rev-vdW-DF2 gives the band of the Ge-H stretch of GeH bonded to Cl and two Si (one mode per cell) at the reacting site before the step Cl* + H* → HCl(g) (with one atom from each of two neighbouring top atoms that aren't dimerised (GeH-Cl and GeH-H); each site atom also has an outer H) on H/Si(001)-(2×1) (fully covered apart from the reacting sites) (2.4 nm² cell) a mean length of the stretching bonds of 1.557 Å.
rev-vdW-DF2 predicts that the band of the O-H stretch of hydrogen-bonded OH bonded to two Hf (the lower in wavenumber of 2 such; one mode per cell) at the reacting site after the step O-H* + HfCl4 → O-HfCl3* + HCl on hydroxylated monoclinic HfO2(001), with 7.6 bridging OH per nm² (1.1 nm² cell) (remark: the product may have lower forms) has a mean length of the stretching bonds of 1.017 Å.
rev-vdW-DF2 predicts that the band of the Ga-F stretch of F bonded to Ga (3 modes per cell) on GaN(0001), with three F for every four top Ga atoms (1.0 nm² cell) (remark: the slab has an unscreened polarization field) has a mean length of the stretching bonds of 1.789 Å.
DFT-PBEsol predicts that the band of the antisymmetric Mg-F stretch of F bonded to three Mg (mixed with the motion of the slab's own bonds; 15 modes per cell) on fluorinated MgO(111), with 13.1 bridging F per nm² (0.9 nm² cell) has a mean length of the stretching bonds of 1.969 Å.